Calculated properties

Crystal	Case	Method	Remark	Ligand uptake energy (negative = exothermic) [eV]
chlorinated m-HfO2(-111) with 9.2 Cl/nm²	reaction Hf(OCH3)* + Cl* + CH3OH(g) → Hf(OCH3)2* + HCl(g) at a top Hf atom (originally bonded to 4 O and 3 Cl), 1.31 nm² surface cell	HSE06-D3(BJ)//r²SCAN+rVV10	not checked against measurements; includes the strain of a crowded layer; may include a rearrangement of the surface	-0.21
α-AlF3 (11-20)	reaction Al* + PMe3(g) → Al(PMe3)* at a top Al atom (originally bonded to 5 F), 1.39 nm² surface cell	RPBE//r²SCAN+rVV10	not checked against measurements	-0.74